harmonic transition-state theory on RPBE//rev-vdW-DF2 run on reaction SiH2Cl2* → SiH2Cl* + Cl* on Si-terminated C54-TiSi2(111) precovered with 10.3 Cl per nm², cell cross-section 1.36 nm^2 (remark: the surface itself rearranges; the layer rearranges into a lower form than its reference; an adsorbed state may be short-lived; the layer has a lower arrangement that the search missed; counts from the reactant's rearranged layer; may include a further rebuilding of the surface; only an estimate, as no saddle converged; the reactant is unbound in this method, so this means little) finished: log₁₀ of the forward rate constant k_f (s⁻¹) at 200 °C = -32.8, log₁₀ of the forward rate constant k_f (s⁻¹) at 300 °C = -25.2, log₁₀ of the forward rate constant k_f (s⁻¹) at 400 °C = -19.9
harmonic transition-state theory on optB88-vdW//rev-vdW-DF2 run on RuCl₂(CO)₃* + AlH₃* → RuCl(CO)₃* + AlH₃Cl* on Ru(0001) (remark: the same calculation in rev-vdW-DF2 missed its lab check on barriers; the saddle has no imaginary mode on a rigid slab; the saddle is mainly another motion than the bond's breaking) finished: log10 of the forward reaction rate per site in s⁻¹ at unit coverages and 200 °C = 8.0, log10 of the forward reaction rate per site in s⁻¹ at unit coverages and 300 °C = 8.7, log10 of the forward reaction rate per site in s⁻¹ at unit coverages and 400 °C = 9.3, common logarithm of the rate constant of the back reaction in s⁻¹ per site, at 300 °C and unit coverages = -0.1
harmonic transition-state theory on r2SCAN+rVV10//rev-vdW-DF2 run on reaction MoO₂Br₂* + SiCl₃* → MoO₂Br* + SiBrCl₃* on the Si-terminated tetragonal MoSi₂(112) surface (remark: the same calculation in rev-vdW-DF2 missed its lab check on barriers; further bonds break past the saddle) finished: log10 of the forward reaction rate per site in s⁻¹ at unit coverages and 200 °C = 2.5, log10 of the forward reaction rate per site in s⁻¹ at unit coverages and 300 °C = 4.3, log10 of the forward reaction rate per site in s⁻¹ at unit coverages and 400 °C = 5.5
harmonic transition-state theory on r2SCAN+rVV10//rev-vdW-DF2 run on splitting of adsorbed CHCHC into adsorbed CHCC and one hydrogen adatom on the nitrogen-terminated (101̄1) plane of epsilon-phase TaN (remark: the same calculation in rev-vdW-DF2 missed its lab check on barriers; a much lower path may exist) finished: log₁₀ of the forward rate constant k_f (s⁻¹) at 200 °C = -4.6, log₁₀ of the forward rate constant k_f (s⁻¹) at 300 °C = -1.3, log₁₀ of the forward rate constant k_f (s⁻¹) at 400 °C = 1.0, common logarithm of the rate constant of the back reaction in s⁻¹ per site, at 300 °C and unit coverages = -5.8
harmonic transition-state theory on rev-vdW-DF2 run on reaction Ti(N(CH3)2)3(NH2)(Cp)* → Ti(N(CH3)2)3Cp(NH)* + H* on N/Ti-terminated TiN(100) (remark: this method missed its lab check on barriers) finished: log₁₀ of the forward rate constant k_f (s⁻¹) at 200 °C = 2.6, log₁₀ of the forward rate constant k_f (s⁻¹) at 300 °C = 4.3, log₁₀ of the forward rate constant k_f (s⁻¹) at 400 °C = 5.6, common logarithm of the rate constant of the back reaction in s⁻¹ per site, at 300 °C and unit coverages = 7.7
harmonic transition-state theory on r2SCAN+rVV10//rev-vdW-DF2 run on reaction MoCpN* → MoN* + (Cp)* on Mo(111) (remark: the same calculation in rev-vdW-DF2 missed its lab check on barriers; DFT didn't follow the whole path) finished: log₁₀ of the forward rate constant k_f (s⁻¹) at 200 °C = 2.1, log₁₀ of the forward rate constant k_f (s⁻¹) at 300 °C = 4.0, log₁₀ of the forward rate constant k_f (s⁻¹) at 400 °C = 5.3, common logarithm of the rate constant of the back reaction in s⁻¹ per site, at 300 °C and unit coverages = 7.9
harmonic transition-state theory on optB88-vdW//rev-vdW-DF2 run on reaction SiCl2N(C(CH3)(NCH3))(CH3)* → Me-amd* + SiCl2* on Ni/Si-terminated NiSi(010) (axes b < a < c), Me-amd: N,N'-dimethylacetamidinate (remark: the same calculation in rev-vdW-DF2 missed its lab check on barriers) finished: log₁₀ of the forward rate constant k_f (s⁻¹) at 200 °C = 9.1, log₁₀ of the forward rate constant k_f (s⁻¹) at 300 °C = 9.9, log₁₀ of the forward rate constant k_f (s⁻¹) at 400 °C = 10.5, common logarithm of the rate constant of the back reaction in s⁻¹ per site, at 300 °C and unit coverages = 4.1
harmonic transition-state theory on rev-vdW-DF2 run on the reaction SiHOC(CF3)(CHC(CF3)(O))* → hfac* + SiH* on Rh(211), hfac: hexafluoroacetylacetonate (remark: this method missed its lab check on barriers; a lower path, on which other bonds change too, may exist; the saddle is mainly another motion than the bond's breaking) finished: log₁₀ of the forward rate constant k_f (s⁻¹) at 200 °C = 2.8, log₁₀ of the forward rate constant k_f (s⁻¹) at 300 °C = 4.4, log₁₀ of the forward rate constant k_f (s⁻¹) at 400 °C = 5.6, common logarithm of the rate constant of the back reaction in s⁻¹ per site, at 300 °C and unit coverages = 0.2
harmonic transition-state theory on rev-vdW-DF2 run on elementary step Si₂* → 2 Si* on NiAl(110) with mixed Al/Ni termination (remark: this method missed its lab check on barriers; the saddle has no imaginary mode on a rigid slab) finished: log₁₀ of the forward rate constant k_f (s⁻¹) at 200 °C = 9.8, log₁₀ of the forward rate constant k_f (s⁻¹) at 300 °C = 10.3, log₁₀ of the forward rate constant k_f (s⁻¹) at 400 °C = 10.6, common logarithm of the rate constant of the back reaction in s⁻¹ per site, at 300 °C and unit coverages = 12.9
harmonic transition-state theory on RPBE//rev-vdW-DF2 run on bond-breaking step that turns adsorbed CH₃CHCHC into adsorbed CH₂CHCHC plus hydrogen adatom on Al/Rh-terminated RhAl(110) (remark: the barrier may be far too high, as the path may not begin at the reactant's lowest pose) finished: log₁₀ of the forward rate constant k_f (s⁻¹) at 200 °C = 5.2, log₁₀ of the forward rate constant k_f (s⁻¹) at 300 °C = 6.5, log₁₀ of the forward rate constant k_f (s⁻¹) at 400 °C = 7.5, common logarithm of the rate constant of the back reaction in s⁻¹ per site, at 300 °C and unit coverages = 7.5
harmonic transition-state theory on rev-vdW-DF2 run on surface reaction Mo(NH)Br₃(ads) → MoNBr₃(ads) + H(ads) on the Mo/N-terminated (001) plane of β-Mo₂N (remark: this method missed its lab check on barriers; the program warned about an electronic state) finished: log₁₀ of the forward rate constant k_f (s⁻¹) at 200 °C = 3.9, log₁₀ of the forward rate constant k_f (s⁻¹) at 300 °C = 5.5, log₁₀ of the forward rate constant k_f (s⁻¹) at 400 °C = 6.7
harmonic transition-state theory on rev-vdW-DF2 run on CH₃C(O)O* → CH₂C(O)O* + H* on Ir(111) (remark: this method missed its lab check on barriers) finished: log₁₀ of the forward rate constant k_f (s⁻¹) at 200 °C = -0.1, log₁₀ of the forward rate constant k_f (s⁻¹) at 300 °C = 2.1, log₁₀ of the forward rate constant k_f (s⁻¹) at 400 °C = 3.6, common logarithm of the rate constant of the back reaction in s⁻¹ per site, at 300 °C and unit coverages = 5.6
harmonic transition-state theory on rev-vdW-DF2 run on SiBr₂CH₃* dissociation to CH₃* + SiBr₂* on Si-terminated WSi₂(112) (tetragonal phase) (remark: this method missed its lab check on barriers; only an estimate, as no saddle converged) finished: log₁₀ of the forward rate constant k_f (s⁻¹) at 200 °C = 2.3, log₁₀ of the forward rate constant k_f (s⁻¹) at 300 °C = 4.1, log₁₀ of the forward rate constant k_f (s⁻¹) at 400 °C = 5.3, common logarithm of the rate constant of the back reaction in s⁻¹ per site, at 300 °C and unit coverages = 1.6
harmonic transition-state theory on RPBE//rev-vdW-DF2 run on detachment of CH₃NCH₂ from surface-bound W(CH₃NCH₂), with both CH₃NCH₂ and W staying adsorbed, on W(110) finished: log₁₀ of the forward rate constant k_f (s⁻¹) at 200 °C = 8.2, log₁₀ of the forward rate constant k_f (s⁻¹) at 300 °C = 9.1, log₁₀ of the forward rate constant k_f (s⁻¹) at 400 °C = 9.8, common logarithm of the rate constant of the back reaction in s⁻¹ per site, at 300 °C and unit coverages = 5.7
harmonic transition-state theory on RPBE//rev-vdW-DF2 run on CH₃OH* dissociation to CH₂OH* + H* on the (110) face of the γ phase of TiAl, Al-terminated finished: log₁₀ of the forward rate constant k_f (s⁻¹) at 200 °C = -5.6, log₁₀ of the forward rate constant k_f (s⁻¹) at 300 °C = -2.6, log₁₀ of the forward rate constant k_f (s⁻¹) at 400 °C = -0.5, common logarithm of the rate constant of the back reaction in s⁻¹ per site, at 300 °C and unit coverages = -0.4, log10 of the probability of reaction per surface impingement from the gas at 300 °C = -16.4
harmonic transition-state theory on RPBE//rev-vdW-DF2 run on reaction Mo((CH3)3CN)2* → Mo(CH3C(CH2)(CH3)N)((CH3)3CN)* + H* on Si-terminated Mo3Si(110) finished: log₁₀ of the forward rate constant k_f (s⁻¹) at 200 °C = 1.8, log₁₀ of the forward rate constant k_f (s⁻¹) at 300 °C = 3.6, log₁₀ of the forward rate constant k_f (s⁻¹) at 400 °C = 5.0, common logarithm of the rate constant of the back reaction in s⁻¹ per site, at 300 °C and unit coverages = 10.2